First-principles data

With r²SCAN+rVV10, we obtain for GeSi7 in P-4m2 a calculated VBM–CBM gap of 0.68 eV.
With HISS, we obtain for ZnCd5S4Se2 in Cm a calculated VBM–CBM gap of 2.37 eV.